Computed values

Task: estimate the r²SCAN result for an O atom (bonded to 1 In and 2 Ga at 1.86 to 2.13 Å) in amorphous In-Ga-Zn-O (In:Ga:Zn = 1:3:2) (non-defective cell, melt-quench realization 7) (remark: such values missed their lab check; a learned potential made the glass).
Answer: C_Q (e²qQ/h) of ¹⁷O 4.12 MHz and asymmetry ηQ of the quadrupole coupling tensor 0.67

Task: estimate the HSE06 result for a Ti(Si) center in beta-Si3N4 (P63/m) (charge -2, spin 1, about Cs symmetry, nucleus: Si with 4 N at 1.72 to 1.74 Å, 4.66 Å from the atom with the most spin) (remark: the isotropic part lacks core polarization).
Answer: ²⁹Si HFC Axx (principal value of smallest magnitude) -11.4 MHz, ²⁹Si hyperfine parameter A2 (principal values ordered by magnitude) -11.5 MHz and ²⁹Si HF tensor principal value Aii (largest in magnitude) -13.5 MHz

Task: estimate the PBEsol result for Hf-substituted Al0.67Sc0.33N in the zinc blende structure, 6.25% of cation sites, charge-balanced by empty cation sites (2.08% of cation sites) (zero stress, one Al28Sc16Hf3N48 special quasirandom structure (SQS)) (remark: not checked against measurements).
Answer: E − Ewz 138.8 meV per formula unit

Task: estimate the PBE0-D3(BJ)//ωB97X-D3(BJ) result for the gas-phase electron-impact dissociative ionization FeCl(CO)3 + e⁻ → Cl⁺ + Fe(CO)3 + 2e⁻ (remark: not checked against measurements; a ground state's spin is unsure).
Answer: 0 K thermochemical limit for the reaction 16.44 eV